Computed values

According to r²SCAN, Cu4Zn2SnGeSeS3Te4 (Cm) has an alloy formation enthalpy from the Cm parent compounds Cu₄Zn₂Sn₂SeS₃Te₄ and Cu₄Zn₂Ge₂SeS₃Te₄ of 5.765 meV/atom.